Zn23N16 in P1 by r2SCAN => volumetric mass density 6.32 g/cm3, cohesive energy (E_coh) 2.80 eV per atom, density of states at the Fermi level 0.265 per eV per atom
cubic La3Bi5O12 in No. 199 by r²SCAN+U => volumetric mass density 7.77 g/cm3, formation energy ΔEcp relative to the most competing phases 113 meV per atom
tetragonal Ta8Re4Au3 in No. 139 by r2SCAN => volumetric mass density 18.30 g/cm3, formation energy ΔEcp relative to the most competing phases 101 meV per atom, cohesive energy (E_coh) 7.10 eV per atom, density of states at the Fermi level 0.47 per eV per atom
orthorhombic In3AsSe3 in No. 31 by r²SCAN+rVV10 => volumetric mass density 5.34 g/cm3, formation energy ΔEcp relative to the most competing phases 18 meV per atom, cohesive energy (E_coh) 3.30 eV per atom
orthorhombic Ti2O3F2 in No. 65 by r²SCAN+U+rVV10 => volumetric mass density 3.39 g/cm3, formation energy ΔEcp relative to the most competing phases 22 meV per atom
orthorhombic Zr3Fe in No. 62 by PBEsol => volumetric mass density 7.07 g/cm3, formation energy ΔEcp relative to the most competing phases 13 meV per atom, density of states at the Fermi level 0.98 per eV per atom
orthorhombic AcSCl in No. 62 by r²SCAN+rVV10 => volumetric mass density 5.61 g/cm3, formation energy ΔEcp relative to the most competing phases 5 meV per atom, cohesive energy (E_coh) 5.47 eV per atom
cubic Co24Ni5 in No. 217 by r2SCAN => volumetric mass density 9.00 g/cm3, formation energy ΔEcp relative to the most competing phases 74 meV per atom, cohesive energy (E_coh) 4.65 eV per atom, density of states at the Fermi level 0.97 per eV per atom
Nb11WB12 in Amm2 by r2SCAN => volumetric mass density 8.17 g/cm3, formation energy ΔEcp relative to the most competing phases -3 meV per atom, cohesive energy (E_coh) 7.17 eV per atom, density of states at the Fermi level 0.27 per eV per atom
rhombohedral Si5P3H in No. 160 by r2SCAN => volumetric mass density 2.09 g/cm3, formation energy ΔEcp relative to the most competing phases 41 meV per atom, cohesive energy (E_coh) 4.06 eV per atom
tetragonal Y4Te4I in No. 87 by r2SCAN => volumetric mass density 5.73 g/cm3, formation energy ΔEcp relative to the most competing phases 43 meV per atom, cohesive energy (E_coh) 4.55 eV per atom, density of states at the Fermi level 0.41 per eV per atom
orthorhombic ordered Sn0.5Ge0.5Te0.5Se0.5 in No. 26 by optB86b-vdW => volumetric mass density 6.02 g/cm3